Within HSE06//r²SCAN+rVV10, HF-dosed β-Si$_3$N$_4$(0001) with 6.0 nm⁻² OH and 6.0 nm⁻² NH, at HF coverage 0.7 nm⁻² (1.50 nm^2 surface supercell) (remark: the starting surface has a lower form) is found to have a VBM of the upper half of the slab vs. vacuum of -6.74 eV and a conduction band edge of the slab's upper half on the absolute (vacuum) scale of -0.96 eV.